Computed values

| Formula | Space group | Theory | Remark | Magnetic moment [μB/atom] |
|---|---|---|---|---|
| Mn3Fe2CoNi3 | P4mm | r2SCAN meta-GGA | - | 2.39 |
| Zn2GaTaN4 | Pmn21 | r2SCAN meta-GGA | - | 0.00 |
| TiTaVC2 | R3m | r2SCAN meta-GGA | - | 0.00 |
| NaBaTiSbO6 | P4/nmm | r2SCAN meta-GGA | - | 0.00 |
| Ca4Ge3Si | Pm | r2SCAN meta-GGA | - | 0.00 |
| Ta4NiP | I422 | r2SCAN meta-GGA | - | 0.00 |
| Mg2Ir2B | Immm | DFT (PBEsol) | - | 0.00 |
| Ge2SiAs4 | I-4 | r2SCAN meta-GGA | - | 0.00 |
| Ta5B6 | Cmmm | r2SCAN meta-GGA | - | 0.00 |
| ZnGa2GeP4 | I-4 | r2SCAN meta-GGA | - | 0.00 |
| Si2H2Se3 | P61 | r2SCAN meta-GGA | - | 0.00 |
| ZrTa2C2 | R-3m | r2SCAN meta-GGA | - | 0.00 |
| CaHfO3 | R3c | r2SCAN meta-GGA | - | 0.00 |
| Cr23C6-type Co23B6 | - | r2SCAN meta-GGA | - | 1.19 |
| Ta4Ni4B3 | P-6m2 | r2SCAN meta-GGA | - | 0.00 |
| Ho3Pt2Al4 | P-6 | DFT (PBEsol) | 4f moments left out | 0.00 |